Simulation summary

With HSE06, we obtain for a Si dangling bond (backed by three N) near the interface of SiO2 on Si3N4 (model 2) (5.4 Å into the amorphous Si3N4 from interface 1) (remark: one site in one model; this method missed its lab check) a 29Si isotropic hyperfine interaction at the main spin-bearing atom, charge state 0 of -887.8 MHz.
Calculations on a Si dangling bond (backed by three Si, a model of the Pb1 centre) with added O near the interface of SiO2 on Si(001) (0.7 Å into the Si from interface 2) with HSE06 (remark: one site in one model; the passivant also bonds to other atoms; the defect moves or rebonds away from this site; this method missed its lab check) yield a 29Si isotropic hyperfine interaction at the main spin-bearing atom, charge state 0 of -471.5 MHz.
With HSE06, we obtain for a Si dangling bond (backed by two Si and one Ge, a model of the Pb1 centre) near the interface of SiO2 on Si0.5Ge0.5(001) strained to Si (1.0 Å into the Si0.5Ge0.5 from interface 1) (remark: one site in one model; this method missed its lab check) a 29Si isotropic hyperfine interaction at the main spin-bearing atom, charge state 0 of -333.9 MHz.
With HSE06, we obtain for a Si dangling bond (backed by three Si) near the interface of HfO2/nitrided SiO2 on Si(001) (at a depth of 1.1 Å in Si, measured from interface 1 between its upper (001) face and SiO2) (remark: one site in one model; this method missed its lab check) a 29Si isotropic hyperfine interaction at the main spin-bearing atom, charge state 0 of -152.9 MHz.
Calculations on a Si dangling bond with two C back-bonds and one N back-bond near the nitridated SiO2/4H-SiC(11-20) interface (d = 0.7 Å into 4H-SiC from interface 1) with HSE06 (remark: one site in one model; this method missed its lab check) yield a 29Si isotropic hyperfine interaction at the main spin-bearing atom, charge state 0 of -701.7 MHz.
With HSE06, we obtain for a Si dangling bond (backed by three O) near the interface of SiO2 on Si0.75Ge0.25(110) strained to Si (4.3 Å into the amorphous SiO2 from interface 2) (remark: one site in one model; this method missed its lab check) a 29Si isotropic hyperfine interaction at the main spin-bearing atom, charge state 0 of -1178.8 MHz.
Calculations on an O vacancy with added Cl near the interface of amorphous SiO2 on amorphous InGaZnO4 (model 2) (1.7 Å into the amorphous SiO2 from interface 1) with HSE06 (remark: one site in one model; this method missed its lab check) yield a 29Si isotropic hyperfine interaction at the main spin-bearing atom, charge state 0 of -1185.2 MHz.
Calculations on oxygen vacancy near the interface of silicon (001) with Si4O5N2 (interface 2, depth 3.4 Å into a-Si4O5N2, 2 silicon neighbors) with HSE06 (remark: one site in one model; this method missed its lab check) yield a 29Si isotropic hyperfine interaction at the main spin-bearing atom, charge state +1 of -1028.0 MHz.
Calculations on an O vacancy near the SiO2/GaN interface, polar faces of GaN (depth 3.6 Å in a-SiO2 from interface 1 with the Ga face (0001) of GaN, site with 2 Si neighbours) with HSE06 (remark: one site in one model; this method missed its lab check) yield a 29Si isotropic hyperfine interaction at the main spin-bearing atom, charge state +1 of -1114.4 MHz.
With HSE06, we obtain for interstitially incorporated H close to where the HfO2/SiO2 stack meets a strained Si0.75Ge0.25(001) layer pseudomorphic to Si (0.7 Å into the amorphous SiO2 from interface 4, the lower (001) face of Si0.75Ge0.25 against SiO2, bonded to 1 O at charge +1, bonded to 1 Si at charge -1) (remark: one site in one model; the defect moves or rebonds away from this site; this method missed its lab check) a 29Si isotropic hyperfine interaction at the main spin-bearing atom, charge state 0 of -287.2 MHz.
Calculations on N≡Si3 in place of •Si≡Si3 near the (001) Si/HfO2 interface (at a depth of 0.6 Å in Si, measured from interface 1 between its upper (001) face and HfO2) with HSE06 (remark: one site in one model; this method missed its lab check) yield a 29Si isotropic hyperfine interaction at the main spin-bearing atom, charge state -1 of -258.7 MHz.
Calculations on interstitial H near the interface of pseudomorphic Si0.75Ge0.25 on Si(001) (4.1 Å into the Si from interface 1, bonded to 2 Si at charge +1, bonded to 1 Si at charge -1) with HSE06 (remark: one site in one model; this method missed its lab check) yield a 29Si isotropic hyperfine interaction at the main spin-bearing atom, charge state 0 of -110.5 MHz.